First-principles data

Calculations on a H_i center in magnesium oxide (charge -1, atom: Mg with 6 O at 1.97 to 2.13 Å, 3.5 Å from the defect) with PBEsol ΔSCF on r2SCAN geometries (remark: such values missed their lab check, which had only other elements; the frozen core may make Mg's shifts 10 to 20% too large) yield a Mg 2p core-level shift (CLS) referenced to the ideal bulk crystal of -0.58 eV.
Calculations on In on Zn's site next to Mg on Zn's site in wurtzite ZnO (P63mc) (charge +1, atom: Mg with 4 O at 1.94 to 1.99 Å, part of the defect) with r2SCAN ΔSCF (remark: such values missed their lab check, which had only other elements; the frozen core may make Mg's shifts 10 to 20% too large) yield a ΔEB(Mg 2p) relative to Mg_Zn (q = 0) of 0.50 eV, a Mg 2p initial-state CLS vs. Mg_Zn (q = 0) of 0.51 eV and a Mg 2p XPS shift due to final-state effects (referenced to magnesium substituting for zinc in the 0 charge state) of -0.01 eV.